Mo4AlCrN6 (space group R3) by PET-OMat-S (machine-learned potential) (remark: doubtful: the cell and its end members may not have kept one structure) -> mixing enthalpy with respect to R32 Mo2CrN3 and R32 Mo2AlN3 -0.712 meV/atom